Compound  Space group  Case  Functional  Result
SnInAu  No. 131  -  PBEsol+D3  density of states within about 0.2 eV of the Fermi level 0.348 states/eV per atom
molybdenum monocarbide (MoC)  No. 63  under 8 GPa  HSE06  density of states within about 0.2 eV of the Fermi level 0.365 states/eV per atom; mean Fermi velocity 7.472 10⁵ m/s
beta-nickel monoaluminide  -  uniaxial strain ε = +1% along [110]  r²SCAN  density of states within about 0.2 eV of the Fermi level 0.408 states/eV per atom; mean Fermi velocity 7.077 10⁵ m/s; energy relative to the unstrained cell 0.975 meV/atom; uniaxial stress, positive in tension 2.663 GPa
PtCuAl2  Cmme  -  HSE06  density of states within about 0.2 eV of the Fermi level 0.177 states/eV per atom
PdTa$_{2}$Sb$_{3}$  No. 115  using the Zr$_{2}$PdSb$_{3}$ cell parameters  AM05  density of states within about 0.2 eV of the Fermi level 0.735 states/eV per atom
ordered W$_{0.25}$Mo$_{0.75}$C  No. 187  -  BEEF-vdW  density of states within about 0.2 eV of the Fermi level 0.215 states/eV per atom
In$_{3}$Ni$_{2}$  No. 164  uniaxial strain ε = +1.6% along [11-20]  r2SCAN+rVV10  density of states within about 0.2 eV of the Fermi level 0.315 states/eV per atom; energy relative to the unstrained cell 1.815 meV/atom; uniaxial stress, positive in tension 2.044 GPa
Al$_{2}$Mo$_{3}$Nb$_{3}$  No. 25  -  HSE06  density of states within about 0.2 eV of the Fermi level 0.735 states/eV per atom